| formula | space group | functional | remark | highest zone-center phonon [cm⁻¹] |
|---|---|---|---|---|
| tetragonal ZrTa2Ga4 | #139 | PBEsol | without LO-TO splitting | 287 |